H$_{2}$O(ads) → OH(ads) + H(ads) on Ir(211) at an O precoverage of 9.1 nm⁻² (1.09 nm² cell) was studied in harmonic transition-state theory on rev-vdW-DF2 (remark: this method missed its lab check on clean surfaces' barriers; the layer rearranges into a lower form than its reference; the layer rearranges into a higher form than its reference, and a lower one may exist; the layer has a lower arrangement that the search missed; the search may have missed a lower arrangement of the layer), where its base-10 logarithm of the per-site reverse rate constant in s⁻¹ at 300 °C and unit coverages equals 8.5.
Within harmonic transition-state theory on RPBE//rev-vdW-DF2, the reaction Si2H6* + Cl* → SiH3SiH2* + HCl* on Ni-terminated δ-Ni2Si(100) (axes b < a < c) precovered with 5.7 Cl per nm² (1.05 nm² cell) (remark: an adsorbed state may be short-lived; the layer rearranges into a higher form than its reference, and a lower one may exist; an adsorbate has partly split) is found to have a base-10 logarithm of the per-site reverse rate constant in s⁻¹ at 300 °C and unit coverages of 4.5.
the reaction H2* → 2 H* on Al/Ni-terminated NiAl(110) precovered with 14.9 H per nm² (0.94 nm² cell) was studied in harmonic transition-state theory on rev-vdW-DF2 (remark: this method missed its lab check on clean surfaces' barriers; the layer rearranges into a higher form than its reference, and a lower one may exist; DFT didn't follow the whole path), where its base-10 logarithm of the per-site reverse rate constant in s⁻¹ at 300 °C and unit coverages equals 8.7.
the reaction Cu(dmap)2* → Cu(dmap)* + dmap* on Al/Cu-terminated θ-CuAl2(101) (dmap: 1-dimethylamino-2-propoxide) was studied in harmonic transition-state theory on RPBE//rev-vdW-DF2 (remark: it probably has a faster way to split), where its base-10 logarithm of the per-site reverse rate constant in s⁻¹ at 300 °C and unit coverages equals 1.5 and its log10 of the fraction of gas-phase collisions with the surface that lead to reaction at 300 °C equals 0.0.
CH$_{3}$CH$_{2}$I* → CH$_{2}$CH$_{2}$I* + H* on Ru(0001) precovered with 2.9 tmm nm⁻² (1.02 nm² cell, tmm: trimethylenemethane) was studied in harmonic transition-state theory on optB88-vdW//rev-vdW-DF2 (remark: the same calculation in rev-vdW-DF2 missed its lab check on clean surfaces' barriers; an adsorbed state may be short-lived; further bonds break past the saddle), where its base-10 logarithm of the per-site reverse rate constant in s⁻¹ at 300 °C and unit coverages equals 10.3.
Within harmonic transition-state theory on r2SCAN+rVV10//rev-vdW-DF2, the reaction CH3* → CH2* + H* on Si-terminated CoSi2(111) precovered with 5.4 CH3 per nm² (1.12 nm² cell) (remark: the same calculation in rev-vdW-DF2 missed its lab check on clean surfaces' barriers; the surface itself rearranges; counts from the reactant's rearranged layer) is found to have a base-10 logarithm of the per-site reverse rate constant in s⁻¹ at 300 °C and unit coverages of 9.3.
Within harmonic transition-state theory on RPBE//rev-vdW-DF2, the reaction Co(iPr-amd)2* + H* → Co(iPr-amd)* + HiPr-amd* on Co(0001) (HiPr-amd: N,N'-diisopropylacetamidine, iPr-amd: N,N'-diisopropylacetamidinate) (remark: DFT didn't follow the whole path) is found to have a base-10 logarithm of the per-site reverse rate constant in s⁻¹ at 300 °C and unit coverages of 7.8.
the surface step SiH$_{4}$* + F* → SiH$_{3}$* + HF* on the Si-terminated (111) surface of C54 TiSi$_{2}$ with 15.4 pre-adsorbed F per nm² (1.36 nm² cell) was studied in harmonic transition-state theory on RPBE//rev-vdW-DF2 (remark: the surface itself rearranges; the layer rearranges into a lower form than its reference; the layer has a lower arrangement that the search missed; may include a further rebuilding of the surface; the products may have a lower form, or attract; a lower path may have been missed; may be too fast, as any rise to the separated fragments isn't counted), where its base-10 logarithm of the per-site reverse rate constant in s⁻¹ at 300 °C and unit coverages equals 12.4.